Computed values

Compound & System & Method & Remark & Result \\
\hline
Cu2O(100) surface bearing 5.6 bridging OH groups per nm², representing the native oxide of copper & reaction O-H* + Ru(chd)(CO)3 → O-Ru(CO)3(chd·H)* (Ru(chd)(CO)3 = tricarbonyl(1,3-cyclohexadiene)ruthenium), 1.43 nm² surface unit cell, gas-phase pressure of 10 Pa & transition-state theory on rev-vdW-DF2//r2SCAN+rVV10 & this method missed its lab check on sticking probabilities; a lower path may exist; the product can fall back, so it assumes a further step that takes 1 s; with estimated vibrations & log10 of the net rate per site in s⁻¹, ignoring competing reactions (150 °C) -16.9; log10 of the net rate per site in s⁻¹, ignoring competing reactions (250 °C) -16.5; log10 of the net rate per site in s⁻¹, ignoring competing reactions (350 °C) -16.2; log10 of the net rate per site in s⁻¹, ignoring competing reactions (450 °C) -16.0 \\
amorphous HfO2 with 6.7 OH per nm² & reaction [C2H5S]* + HfCp(NMe2)3 → NMe2* + [C2H5S]Hf(C5H5)(NMe2)2 (HfCp(NMe2)3 = (cyclopentadienyl)tris(dimethylamido)hafnium) at a full inhibitor layer of ethanethiol (bound by EtSH + OH* → C2H5S* + H2O; 3.3 per nm²), less one molecule per cell,, 1.19 nm² cell, gas at 10 Pa & transition-state theory on r2SCAN+rVV10 & not checked against measurements; a lower path may exist; from a constrained structure, not a true saddle; one patch of a glass that a learned potential made; the products lie above the transition state; the separated products may be too high; with estimated vibrations & log10 of the net rate per site in s⁻¹, ignoring competing reactions (150 °C) -5.6; log10 of the net rate per site in s⁻¹, ignoring competing reactions (250 °C) -5.9; log10 of the net rate per site in s⁻¹, ignoring competing reactions (350 °C) -6.1 \\
bare Cu(111) & reaction Ru(EtCp)2 → Ru(EtCp)* + EtCp* (Ru(EtCp)2 = bis(ethylcyclopentadienyl)ruthenium) at a full inhibitor layer of 1,3-dimethylimidazol-2-ylidene (bound by IMe → C5H7N2* + ½ H2; 3.4 per nm²), 1.48 nm² cell, gas at 10 Pa & transition-state theory on rev-vdW-DF2//r2SCAN+rVV10 & not checked against measurements; a surface atom is drawn up, over an unknown barrier; from a constrained structure, not a true saddle; the final products' energy is unknown; with estimated vibrations & log10 of the net rate per site in s⁻¹, ignoring competing reactions (150 °C) -39.8; log10 of the net rate per site in s⁻¹, ignoring competing reactions (250 °C) -32.3; log10 of the net rate per site in s⁻¹, ignoring competing reactions (350 °C) -27.2 \\
clean W(110) & reaction Hf(NMe2)4 → C8H23HfN4* + H* (by C-H scission; Hf(NMe2)4 = tetrakis(dimethylamido)hafnium) at a full inhibitor layer of trichloro(propyl)silane (bound by Si(nPr)Cl3 → SiC3H7* + 3 Cl*; 1.3 per nm²), less one molecule per cell,, 1.48 nm² surface unit cell, gas-phase pressure of 10 Pa & transition-state theory on r2SCAN+rVV10 & not checked against measurements; the inhibitors move aside, over an unknown barrier; with estimated vibrations & log10 of the net rate per site in s⁻¹, ignoring competing reactions (150 °C) 4.1; log10 of the net rate per site in s⁻¹, ignoring competing reactions (250 °C) 4.1; log10 of the net rate per site in s⁻¹, ignoring competing reactions (350 °C) 4.0 \\
clean Ru(0001) & reaction Ru(tmm)(CO)3 → Ru(tmm)(CO)2* + CO* (Ru(tmm)(CO)3 = tricarbonyl(trimethylenemethane)ruthenium) at a full inhibitor layer of N,N-dimethylaniline (bound by PhNMe2 → C8H10N* + ½ H2; 1.9 per nm²), less one molecule per cell,, 1.57 nm² surface unit cell, gas-phase pressure of 10 Pa & transition-state theory on r2SCAN+rVV10 & not checked against measurements; with estimated vibrations & log10 of the net rate per site in s⁻¹, ignoring competing reactions (150 °C) 4.2; log10 of the net rate per site in s⁻¹, ignoring competing reactions (250 °C) 4.2; log10 of the net rate per site in s⁻¹, ignoring competing reactions (350 °C) 4.1 \\
β-Si3N4(0001) with 6.0 OH and 6.0 NH per nm² & reaction OH* + Hacac → acac* + H2O (Hacac = acetylacetone (enol)), 1.50 nm² cell, gas at 10 Pa & transition-state theory on rev-vdW-DF2//r2SCAN+rVV10 & this method missed its lab check on sticking probabilities; the slab has a lower form & log10 of the net rate per site in s⁻¹, ignoring competing reactions (150 °C) -18.3; log10 of the net rate per site in s⁻¹, ignoring competing reactions (250 °C) -15.1; log10 of the net rate per site in s⁻¹, ignoring competing reactions (350 °C) -12.9; log10 of the net rate per site in s⁻¹, ignoring competing reactions (450 °C) -11.2 \\
amorphous SiO2 with 4.1×10¹⁴ OH/cm² & reaction O-[C3H9Si]* + MoO2Cl2 → O-MoO2Cl* + [C3H9Si]Cl at a full inhibitor layer of (dimethylamino)trimethylsilane (bound by SiMe3(NMe2) + H* → SiC3H9* + C2H7N; 2.8 per nm²), less one molecule per cell,, 1.45 nm² surface unit cell, gas-phase pressure of 10 Pa & transition-state theory on ωB97M-V//r2SCAN+rVV10 & not checked against measurements; one patch of a glass that a learned potential made; the slab has a lower form; with estimated vibrations & log10 of the net rate per site in s⁻¹, ignoring competing reactions (250 °C) -8.2; log10 of the net rate per site in s⁻¹, ignoring competing reactions (400 °C) -6.4; log10 of the net rate per site in s⁻¹, ignoring competing reactions (550 °C) -5.3 \\
amorphous Al2O3 with 7.2 OH per nm² & reaction [C6H5O]* + MoO2Cl2 → Cl* + [C6H5O]MoO2Cl at a full inhibitor layer of phenol (bound by phenol + OH* → C6H5O* + H2O; 3.6 per nm²), 1.11 nm² cell, gas at 10 Pa & transition-state theory on HSE06-D3(BJ)//r2SCAN+rVV10 & not checked against measurements; from a constrained structure, not a true saddle; one patch of a glass that a learned potential made; the products lie above the transition state; the slab has a lower form; with estimated vibrations & log10 of the net rate per site in s⁻¹, ignoring competing reactions (250 °C) -2.5; log10 of the net rate per site in s⁻¹, ignoring competing reactions (400 °C) -2.2; log10 of the net rate per site in s⁻¹, ignoring competing reactions (550 °C) -2.0 \\
bare C54-TiSi2(001) slab & reaction Ru(tmm)(CO)3 → Ru(tmm)(CO)2* + CO* (Ru(tmm)(CO)3 = tricarbonyl(trimethylenemethane)ruthenium) at a full inhibitor layer of pyridine (bound by pyridine → C5H4N* + H*; 3.8 per nm²), less one molecule per cell,, 1.57 nm² surface unit cell, gas-phase pressure of 10 Pa & transition-state theory on optB88-vdW//r2SCAN+rVV10 & not checked against measurements; from a constrained structure, not a true saddle; the slab has a lower form; the top may be a constrained point on the way into the layer; with estimated vibrations & log10 of the net rate per site in s⁻¹, ignoring competing reactions (150 °C) -23.8; log10 of the net rate per site in s⁻¹, ignoring competing reactions (250 °C) -19.7; log10 of the net rate per site in s⁻¹, ignoring competing reactions (350 °C) -16.9 \\
clean (100)-oriented TiN surface & reaction [C5H4N]* + Ru(tmm)(CO)3 → [C5H4N]Ru(tmm)(CO)2* + CO (Ru(tmm)(CO)3 = tricarbonyl(trimethylenemethane)ruthenium) at a full inhibitor layer of pyridine (bound by pyridine → C5H4N* + ½ H2; 4.5 per nm²), 1.78 nm² surface unit cell, gas-phase pressure of 10 Pa & transition-state theory on rev-vdW-DF2//r2SCAN+rVV10 & not checked against measurements; from a constrained structure, not a true saddle; its electronic state is in doubt; the final products' energy is unknown; with estimated vibrations & log10 of the net rate per site in s⁻¹, ignoring competing reactions (150 °C) -80.0; log10 of the net rate per site in s⁻¹, ignoring competing reactions (250 °C) -65.2; log10 of the net rate per site in s⁻¹, ignoring competing reactions (350 °C) -55.1 \\
clean Mo(110) & reaction HfCl4 → HfCl3* + Cl* at a full inhibitor layer of acetic acid (bound by AcOH → C2H3O* + O* + ½ H2; 3.9 per nm²), less one molecule per cell,, 1.54 nm² surface unit cell, gas-phase pressure of 10 Pa & transition-state theory on rev-vdW-DF2//r2SCAN+rVV10 & not checked against measurements; from a constrained structure, not a true saddle; the product can fall back, so it assumes a further step that takes 1 s; with estimated vibrations & log10 of the net rate per site in s⁻¹, ignoring competing reactions (150 °C) 2.6; log10 of the net rate per site in s⁻¹, ignoring competing reactions (250 °C) 2.1; log10 of the net rate per site in s⁻¹, ignoring competing reactions (350 °C) 1.8 \\
native oxide of Co metal (wurtzite CoO(0001) model, 5.7 bridging OH groups per nm²) & reaction OH* + AcOH → OAc* + H2O (AcOH = acetic acid), 1.40 nm² surface unit cell, gas-phase pressure of 10 Pa & transition-state theory on r2SCAN+rVV10 & this method missed its lab check on sticking probabilities; an upper limit; no saddle was found; with estimated vibrations & log10 of the net rate per site in s⁻¹, ignoring competing reactions (150 °C) 4.5; log10 of the net rate per site in s⁻¹, ignoring competing reactions (250 °C) 4.5; log10 of the net rate per site in s⁻¹, ignoring competing reactions (350 °C) 4.4; log10 of the net rate per site in s⁻¹, ignoring competing reactions (450 °C) 4.4 \\
amorphous TiO2 with 4.1 OH per nm² & reaction O-H* + HfCl4 → O-HfCl3* + HCl at a full inhibitor layer of butanethiol (bound by BuSH + OH* → C4H9S* + H2O; 2.7 per nm²), 1.46 nm² cell, gas at 10 Pa & transition-state theory on ωB97M-V//r2SCAN+rVV10 & not checked against measurements; an unconfirmed saddle; one patch of a glass that a learned potential made; with estimated vibrations & log10 of the net rate per site in s⁻¹, ignoring competing reactions (150 °C) -2.8; log10 of the net rate per site in s⁻¹, ignoring competing reactions (250 °C) 0.7; log10 of the net rate per site in s⁻¹, ignoring competing reactions (350 °C) 3.0 \\
hydroxylated w-ZnO(0001) with 5.6 bridging OH nm⁻² & reaction Hf(NMe2)4 → Hf(NMe2)3* + NMe2* (with further changes of bonds; Hf(NMe2)4 = tetrakis(dimethylamido)hafnium), 1.08 nm² surface unit cell, gas-phase pressure of 10 Pa & transition-state theory on rev-vdW-DF2//r2SCAN+rVV10 & this method missed its lab check on sticking probabilities; crowded by its periodic images; includes a rearrangement of the surface; other bonds change too; the polar slab has an unscreened field; the saddle may be that of another motion; with estimated vibrations & log10 of the net rate per site in s⁻¹, ignoring competing reactions (150 °C) 4.1; log10 of the net rate per site in s⁻¹, ignoring competing reactions (250 °C) 4.1; log10 of the net rate per site in s⁻¹, ignoring competing reactions (350 °C) 4.0; log10 of the net rate per site in s⁻¹, ignoring competing reactions (450 °C) 3.6 \\
clean Pt(111) & reaction SiMe3(NMe2) → SiMe3* + NMe2* (SiMe3(NMe2) = (dimethylamino)trimethylsilane), 1.07 nm² surface unit cell, gas-phase pressure of 10 Pa & transition-state theory on optB88-vdW//r2SCAN+rVV10 & r2SCAN+rVV10 missed its lab check on sticking probabilities; its electronic state is in doubt; the product can fall back, so it assumes a further step that takes 1 s; with estimated vibrations & log10 of the net rate per site in s⁻¹, ignoring competing reactions (150 °C) 0.2; log10 of the net rate per site in s⁻¹, ignoring competing reactions (250 °C) -1.2; log10 of the net rate per site in s⁻¹, ignoring competing reactions (350 °C) -3.6; log10 of the net rate per site in s⁻¹, ignoring competing reactions (450 °C) -5.2 \\
Si(100)-2×1 fully covered by H–Si–Si–OH dimers with the same orientation along the row & reaction O-[C3H9Si]* + Ru(EtCp)2 → O-Ru(EtCp)* + [C3H9Si]EtCp (Ru(EtCp)2 = bis(ethylcyclopentadienyl)ruthenium) at a full inhibitor layer of (dimethylamino)trimethylsilane (bound by SiMe3(NMe2) + H* → SiC3H9* + C2H7N; 3.4 per nm²), less one molecule per cell,, 1.18 nm² surface unit cell, gas-phase pressure of 10 Pa & transition-state theory on r2SCAN+rVV10 & not checked against measurements; from a constrained structure, not a true saddle; the final products' energy is unknown; with estimated vibrations & log10 of the net rate per site in s⁻¹, ignoring competing reactions (150 °C) -53.0; log10 of the net rate per site in s⁻¹, ignoring competing reactions (250 °C) -43.5; log10 of the net rate per site in s⁻¹, ignoring competing reactions (350 °C) -37.0 \\